Calculated properties

According to r2SCAN+rVV10, an isolated slab with 6 metal-atom layers built from bulk antipolar Pbca HfO2 in the (001) orientation (Miller indices refer to a 10.0 × 5.2 × 5.0 Å cell, 2 O per 52 Å² cell on each surface replaced by 2 F each) (remark: not checked against measurements) has a layer-averaged cation Bader charge (cation layer 1 from the surface, mean of top and bottom) of 2.66 e, a layer-averaged cation Bader charge (cation layer 2 from the surface, mean of top and bottom) of 2.66 e and a layer-averaged cation Bader charge (cation layer 3 from the surface, mean of top and bottom) of 2.66 e.
According to rev-vdW-DF2, the reaction Cu(hfac)(vtms)* → Cu(vtms)* + hfac* on Al-terminated θ-CuAl2(001) precovered with 21.9 Cu per nm² (1.83 nm² cell, hfac: hexafluoroacetylacetonate, vtms: vinyltrimethylsilane, SiC5H12) (remark: this method missed its lab check on clean surfaces' barriers; the saddle has no imaginary mode on a rigid slab; the surface itself rearranges; counts from the reactant's rearranged layer; the layer is metastable) has an E_a,app (from the gas-phase reactant) of -2.02 eV.
At the r2SCAN ΔSCF on r2SCAN+rVV10 geometries level, a surface W atom (bonded to 10 W, and to Cl and Hf of the adsorbate; 0.1 Å above the adsorbate-free surface's top heavy atom; one of 3 alike) beside the adsorbed product of the step HfCl4 → HfCl3* + Cl* on bare W(110) slab (coverage = 0.88/nm2) (remark: its lab check passed, but had no case like this; the product may have lower forms) shows a binding energy of the W 4f7/2 photoemission line (zero at the Fermi level, calibrated using one measured line) of 31.25 eV, a ΔE_B(W 4f7/2) relative to the substrate line of -0.14 eV, an initial-state part of BE(W 4f7/2) − BE(substrate W 4f7/2) of 0.00 eV and a core-hole screening contribution to the W 4f7/2 BE shift relative to the substrate signal of -0.14 eV.
At the optB88-vdW//rev-vdW-DF2 level, loss of one H atom from adsorbed CHNH to the surface, forming HCN* and H*, on Si-terminated Mo3Si(110) (remark: the same calculation in rev-vdW-DF2 missed its lab check) shows an activation energy from the adsorbed reactant of 1.38 eV.
According to r2SCAN+rVV10, one HF molecule in hydrogenated amorphous silicon, with 10% H (modelled as H12Si108) (at one cell's bottleneck, in a ring of 11 Si atoms, centred 1.46 Å from the nearest atom of the undisturbed glass, closest contact H to H 1.22 Å) (remark: not checked against measurements; a learned potential made the glass; for the intact gas, which may also react with the glass; a lower path may be missing) has an activation energy for permeation, from the gas phase to the top of the easiest path through the glass of 1.06 eV, an overall diffusion barrier along the optimal minimum-energy path (MEP) through the glass, referenced to the lowest-energy site of 1.31 eV and a ΔE_ZPE for the barrier to permeation of 0.04 eV.
According to optB88-vdW//r2SCAN+rVV10, the reaction EtSH → SEt* + H* (by S-H scission; EtSH = ethanethiol) on Cu(111) (clean surface) (0.88 nm² surface unit cell) (remark: not checked against measurements) has an energy change from isolated reactants to adsorbed products, surface annealed of -1.27 eV.
At the LAK + Boltzmann transport with a constant relaxation time level, ScIr3B [Pm-3m] (r2SCAN structure) (remark: the same calculation in r2SCAN missed its lab check on Hall coefficients for a constant mean free path) shows an ordinary Hall coefficient R_0 in the weak-field limit at 295 K (negative for electron-like carriers) of 0.050 ×10⁻¹⁰ m³/C.
According to r2SCAN+rVV10, interstitial Cu in 2H-WSe2 [P63/mmc] has a Bader charge on Cu for defect charge state q = +1 of 0.43 e and a Bader charge on Cu for defect charge state q = 0 of 0.43 e.
According to transition-state theory on r2SCAN+rVV10, (benzene)(1,3-cyclohexadiene)ruthenium adsorbed on a full inhibitor layer of acetic acid (bound by AcOH → C2H3O2* + ½ H2; 7.6 per nm²) on Ru(0001) (clean surface) (surface cell area 1.57 nm², p = 10 Pa) (remark: not checked against measurements; with estimated vibrations) has a log₁₀ of the equilibrium fractional surface coverage of the undissociated molecule at 250 °C, reactions excluded of -10.7.
At the r2SCAN on HSE06 geometries level, a zinc-vacancy complex in diamond cubic Si (charge -1, spin 1/2, about Cs symmetry, nucleus: Si with 4 Si at 2.35 to 2.36 Å, 8.74 Å from the atom with the most spin, mean of 2 alike) shows a spin density integrated over the atom's Voronoi cell of 0.020 electrons.
According to DFT (PBEsol), the band of the antisymmetric C-H stretch of CH3 bonded to Si (the lower in wavenumber of 2 such; 2 modes per cell) at the reacting site after the step SiMe3(NMe2) → SiMe3* + NMe2* on bare (0001) surface of α-Al2O3 (1.4 nm² supercell) (remark: the product may have lower forms) has a bond length averaged over the stretching bonds of 1.104 Å.
According to HSE06 (partly with r2SCAN force constants) + T-matrix and Boltzmann transport, V_Si in 4H-SiC (4H, Si(k) site, q = +2, defect concentration 1×10²⁰ cm⁻³, free-carrier scattering neglected, directionally averaged) (remark: the same calculation in r2SCAN missed its lab check on dopants that give free carriers; the defect's scattering is probably a little low; the change in the bonds probably reaches beyond the atoms calculated; rough, as its electronic state depends on the k-points; a lower structure may have been missed; this charge state may not be the stable one) has a κ_ph at T = 200 K of 211 W m-1 K-1, a κ_ph at T = 400 K of 109 W m-1 K-1 and a κ_ph at T = 600 K of 79.0 W m-1 K-1.
According to r2SCAN with semicore states, an O atom (bonded to 1 In and 2 Ga at 1.85 to 2.09 Å) in a-In–Ga–Zn–O with cation ratio In:Ga:Zn = 1:2:1 (pristine, quenched model 4) (remark: such values missed their lab check; a learned potential made the glass) has an oxygen-17 quadrupolar coupling C_Q of 6.04 MHz.
According to r2SCAN+rVV10, Al0.75Sc0.25N (wurtzite), Ca content 8.33% and Ti content 8.33% of cation sites (cell and ions relaxed to zero stress, single Al28Sc12Ti4Ca4N48 SQS cell) (remark: this method missed its lab check) has an electronic dielectric constant in the basal plane of 5.26 and an ε_zz^∞ (z ∥ c) of 5.53.
According to RPBE on r2SCAN+rVV10 geometries, lone molybdenum adatom on suspended monolayer 1H-WSe2 with one W vacancy and its entire first Se coordination shell of six atoms also vacant (remark: the same calculation in r2SCAN+rVV10 missed its lab check; the empty opening is metastable) has a −ΔE_ads at the most stable site, relative to the free atom of 6.43 eV, an energy at the top of the pass-through barrier, relative to the atom far from the sheet of -5.77 eV, an energy relative to an adatom on the pristine sheet at its deepest site of -6.18 eV and a ΔE_TS for passing through the sheet (ref. adatom on pristine sheet) of -5.52 eV.
According to harmonic transition-state theory on rev-vdW-DF2, splitting of chemisorbed SiHN(CH3)2 into adsorbed SiN(CH3)2 and a hydrogen adatom on Si-terminated WSi2(112) with the tetragonal structure (remark: this method missed its lab check on barriers; the surface itself rearranges; the barrier may be too low, as DFT didn't follow the whole path) has a log10 k_f(200 °C) in s⁻¹ of 4.4, a log10 k_f(300 °C) in s⁻¹ of 6.1 and a log10 k_f(400 °C) in s⁻¹ of 7.3.
According to LAK ΔSCF on r2SCAN geometries, a Zn atom (neighbours O at 1.89, 1.90, 2.02 and 2.10 Å; nearest metal Ga at 2.73 Å; 2.56 Å from the defect) at interstitial H (charge +1; as a hydroxyl; nearest metals Ga at 2.4 Å, Zn at 2.4 Å, Zn at 2.6 Å, Zn at 2.9 Å and Zn at 3.2 Å) in InGaZnO4 (amorphous, quench rate = 270 K/ps) (remark: not checked against measurements; a learned potential made the glass; without the cell's charged background, about 0.2 eV higher per unit of positive charge) has a Zn 2p XPS binding energy shift vs. the mean over Zn atoms in the defect-free film of 0.21 eV.
According to r2SCAN+rVV10 on rescaled r2SCAN geometries, vacancy-trapped carbon in V [Im-3m, no. 229] (C coordinated by 6 V) (remark: not checked against measurements; run without spin, though r2SCAN would give the crystal moments) has a vacancy trapping energy of interstitial carbon neglecting zero-point energy (positive when trapping is favorable) of 0.38 eV and a trapping energy of interstitial carbon at the vacancy (positive if trapping is favourable, including r2SCAN zero-point energy) of 0.38 eV.
According to CCSD(T)//ωB97X-D3(BJ), dissociative ionization of gaseous TiCl2(OH)2 by electron impact to give TiCl2(OH) + OH⁺ + 2 e⁻ (remark: not checked against measurements; some of this molecule's thresholds have a large triples correction) has a 0 K thermochemical threshold energy of 17.44 eV.
At the transition-state theory on ωB97M(2)//ωB97M-V level, the gas-phase reaction Hf(MeCp)Et3 → Hf(MeCp)HEt2 + C2H4 (remark: not checked against measurements; the saddle lies below the separated products) shows a log10 k_uni (s⁻¹) in the high-pressure limit at 200 °C of -0.3, a log10 k_uni (s⁻¹) in the high-pressure limit at 300 °C of 1.9 and a log10 k_uni (s⁻¹) in the high-pressure limit at 400 °C of 3.4.
At the dielectric-dependent range-separated hybrid r2SCAN level, Mg-for-Ga substitution in a freestanding monolayer of GaS shows a charge state with the lowest formation energy at midgap E_F of -1 e, a highest stable charge state of 1 e and a lowest thermodynamically stable charge state of -1 e.
According to HSE06-D3(BJ)//r2SCAN+rVV10 with a CCSD(T) cluster correction, the etch step (*O)SiF3 + HCOOH(g) → *OH + SiF3(OCHO)(g) (HCOOH breaking the last Si-O back bond; once the site has reacted with 2 HF) on a-SiO2 (4.1 OH/nm²) (initial d(Si-F) = 1.56, 1.57, 1.57 Å and d(Si-O) = 1.60 Å at the reacting Si, 1.60 Å bond broken, cell area 1.45 nm²) (remark: r2SCAN+rVV10 missed its lab check on barriers; a higher saddle may lie on the way; one patch of a glass that a learned potential made; one site of one small amorphous model; the saddle covers only a later part of the step; the surface is metastable, as it has a lower form) has a ΔE‡ relative to the adsorbed reactants of 0.99 eV and a ΔE_TS vs. isolated reactants of 0.41 eV.
According to HSE06-D3(BJ) on r2SCAN+rVV10 geometries, a bilayer of α-In2Se3-type Ga2Se3 (fourfold side down) in AbBcA CaAbC stacking (sites labeled bottom to top, uppercase for anions and lowercase for cations) (remark: not checked against measurements) has a ΔV (top vacuum − bottom vacuum) of -2617.4 mV.
At the PBEsol on rescaled r2SCAN geometries level, a free-standing 0.64 nm diameter [100] nanowire of NiSi [Pnma] (14 atoms per repeat, as Ni7Si7, 300 K, current along the wire) (remark: not checked against measurements; partly reconstructed from the ideal cut; functionals differ widely on its moments) shows a conductance in the ballistic limit (Fermi energy shifted by -0.2 eV) of 1.23 G₀, a conductance in the ballistic limit (Fermi energy shifted by -0.1 eV) of 1.27 G₀, a conductance in the ballistic limit (Fermi energy shifted by +0.1 eV) of 1.05 G₀ and a conductance in the ballistic limit (Fermi energy shifted by +0.2 eV) of 1.00 G₀.